First-principles data

fluorite-type PtIn2(110) grown on cubic TaN(100)
functional: r²SCAN+rVV10
ideal work of separation (W_sep): 1.60 J m-2
shortest film–substrate distance: 2.56 Å
contact potential difference Φ(film) − Φ(substrate): 1.43 eV

monolayer MoTe2 on Pd(100)
functional: r²SCAN+rVV10
work of separation without relaxation: 1.74 J m-2
interfacial spacing: 2.34 Å
contact work function: 5.18 eV
vacuum level (VL) shift due to the added sheet: -0.716 eV

fcc Cu(110) grown on orthorhombic Zn2SnO4(100) [spinel (110)]
functional: r²SCAN+rVV10
remark: this method failed a lab check: work of separation
ideal work of separation (W_sep): 1.74 J m-2

Fm-3m LaTe(100) on R-3m MgCN2(01-12)
functional: r²SCAN+rVV10
remark: this method failed a lab check: work of separation
ideal work of separation (W_sep): 0.496 J m-2

monoclinic NdSe2(100) grown on cubic GaAs(100), lattice match 2
functional: r²SCAN+rVV10
ideal work of separation (W_sep): 0.833 J m-2
shortest film–substrate distance: 2.74 Å
dipole potential step across the interface: -0.0895 eV

C2/m NbAs2(20-1) on Fm-3m Au(110), fit 3
functional: r²SCAN+rVV10
ideal work of separation (W_sep): 1.91 J m-2
shortest film–substrate distance: 2.44 Å
contact potential difference Φ(film) − Φ(substrate): -0.0220 eV

tetragonal zirconia-structured ZrO2(101) with a Tl(0001) overlayer
functional: r²SCAN+rVV10
interfacial separation: 2.60 Å

NbS2Cl2 in bilayer form
functional: r²SCAN+rVV10
remark: this method failed a lab check: work of separation
work of adhesion (Wad): 0.230 J m-2